Computed values

the Σ9 (221)[1-10] symmetric tilt grain boundary in fcc Cu, pulled along its normal at 0 K with the lateral lattice held, 80-site bicrystal 5.1 Å across at its narrowest with boundaries 12 Å apart, 450 eV cutoff, strain counted from the clean bicrystal's length / DFT (r2SCAN) / most-stretched Cu–Cu bond length at 0% strain: 2.45 Å / largest interstitial hole radius at 0% strain, measured to the nearest atom centre: 1.9 Å